Computed values

cadmium silver vanadium sulfide (CdAg2VS4) (space group I-4) was studied in r²SCAN+rVV10, where its density of states within about 0.2 eV of the Fermi level equals 0.301 states/eV per atom, its spin polarisation near the Fermi level equals 100 % and its largest spin moment on one atom equals 1.080 μB.

Nb5Fe (space group P4/mmm) (+1.6% biaxial strain in the (001) plane) was studied in DFT (PBEsol), where its density of states within about 0.2 eV of the Fermi level equals 0.975 states/eV per atom, its spin polarisation near the Fermi level equals 5.56 %, its largest spin moment on one atom equals 1.148 μB, its energy relative to the unstrained cell equals 6.916 meV/atom and its mean in-plane stress, positive in tension equals 4.429 GPa.